monoclinic Al2 C2 Ta1 in No. 15; r²SCAN; bulk modulus: 181 GPa
tetragonal lanthanum arsenate in No. 141; GGA-PBEsol; bulk modulus: 117 GPa
tetragonal Al2 Pd5 Yb1 in No. 139; SevenNet-0 (machine-learned potential); bulk modulus: 126 GPa
orthorhombic Co1 Rh4 Ru3 in No. 38; SevenNet-l3i5 (machine-learned potential); bulk modulus: 258 GPa